Computed values

* S₄SnV (P2/c): r2SCAN+D3(BJ) average DOS within approximately ±0.4 eV of the Fermi level 0.288 states/eV per atom, maximum site-projected spin moment 1.180 μ_B
* gamma-N₃Nb₄, Ce at the Nb position (4-fold site), dopant: Ce, 12.5%: MS-B86bl average DOS within approximately ±0.4 eV of the Fermi level 0.576 states/eV per atom
* TiIr4Zn2Ga (P4/mmm), Mo substituting for Ti, 1 in 4: r2SCAN average DOS within approximately ±0.4 eV of the Fermi level 0.215 states/eV per atom
* Cu₈InMg₃ (Cm), Mn at the Cu position (site 1 of 4), substitution level 1/24: r2SCAN average DOS within approximately ±0.4 eV of the Fermi level 0.388 states/eV per atom, spin polarization ratio near the Fermi energy -1.55 %, maximum site-projected spin moment 3.900 μ_B
* Co₂Sn₃Y₃ (P1̄), Bi at the Sn position (3-fold site), substitution level 1/12: HSE12 average DOS within approximately ±0.4 eV of the Fermi level 0.396 states/eV per atom
* Pt₃RhSi₄Sr₂ (P4̄m2), neutral Pt self-interstitial, 30-atom supercell: PBEsol average DOS within approximately ±0.4 eV of the Fermi level 0.449 states/eV per atom
* AlAu₃NiPd₃ (C2/c): r2SCAN (remark: doubtful: the average over energy may be far from the value at the Fermi level itself, and can even change the other way) average DOS within approximately ±0.4 eV of the Fermi level 0.482 states/eV per atom
* NbPd8 (I4/mmm): MS1 average DOS within approximately ±0.4 eV of the Fermi level 0.820 states/eV per atom